Calculated properties

compound & space group & functional & remark & ΔHf [eV per atom] \\
\hline
Y3GaO (yttrium gallium oxide) & Pm-3m, no. 221 & TM & - & -1.51 \\
MnPd2Li intermetallic & Fm-3m, no. 225 & LDA & doubtful: it includes the strain energy of another functional's geometry & -0.22 \\
MoPtSe2Te2 & P-3m1, no. 164 & LDA & doubtful: it includes the strain energy of another functional's geometry & -0.22 \\
Ba3CaTe4 (barium calcium telluride) & P4/mmm, no. 123 & PBEsol & - & -1.71 \\